First-principles data

Q: What does optB86b-vdW on r²SCAN geometries give for Os impurity in niobium disilicide (NbSi2) (No. 180) (rich limits set by the pure elements or spontaneous vacancies, ignoring other compounds) (remark: the same calculation in r2SCAN missed its lab check; this route is in doubt)?
A: The equilibrium activation energy for diffusion by the Nb vacancy mechanism, relative to its most stable site (Nb-rich limit) is 8.29 eV and the activation energy for Nb-vacancy-mediated diffusion at equilibrium under Si-rich conditions, referenced to the most stable site is 6.69 eV.

Task: estimate the r2SCAN result for Zr impurity in niobium carbide (NbC) (No. 225) (rich limits set by the pure elements or spontaneous vacancies, ignoring other compounds) (remark: this method missed its lab check; this route is in doubt).
Answer: equilibrium activation energy for diffusion by the Nb vacancy mechanism, relative to its most stable site (Nb-rich limit) 8.10 eV and activation energy for Nb-vacancy-mediated diffusion at equilibrium under C-rich conditions, referenced to the most stable site 8.04 eV

Q: What does r2SCAN give for Ta impurity in diniobium nitride (Nb2N) (No. 162) (rich limits set by the pure elements or spontaneous vacancies, ignoring other compounds) (remark: this method missed its lab check)?
A: The equilibrium activation energy for diffusion by the Nb vacancy mechanism, relative to its most stable site (Nb-rich limit) is 6.37 eV and the activation energy for Nb-vacancy-mediated diffusion at equilibrium under N-rich conditions, referenced to the most stable site is 4.79 eV.

Task: estimate the PBEsol on r²SCAN geometries result for Ta impurity in niobium nitride (NbN) (No. 187) (rich limits set by the pure elements or spontaneous vacancies, ignoring other compounds) (remark: the same calculation in r2SCAN missed its lab check).
Answer: equilibrium activation energy for diffusion by the Nb vacancy mechanism, relative to its most stable site (Nb-rich limit) 6.87 eV and activation energy for Nb-vacancy-mediated diffusion at equilibrium under N-rich conditions, referenced to the most stable site 4.21 eV